Simulation summary

Formula & Theory & Remark & Bond dissociation energy D_0 [eV] \\
\hline
removal of one iodine atom from an isolated TaI2 molecule to leave TaI & CCSD(T)//ωB97X-D3(BJ) & not checked against measurements; includes a large, rough spin-orbit shift; a ground state's spin is unsure & 4.00 \\
the gas-phase dissociation SnCl2(NMe2) → SnCl2 + NMe2 & PBE0-D3(BJ)//ωB97X-D3(BJ) & not checked against measurements & 1.05 \\
gas-phase dissociation AlHEt2 → AlHEt + C2H5 & CCSD(T)//ωB97X-D3(BJ) & not checked against measurements & 3.27 \\
the gas-phase dissociation SnF3Br → SnF3 + Br & r2SCAN-D4//ωB97X-D3(BJ) & not checked against measurements & 3.01 \\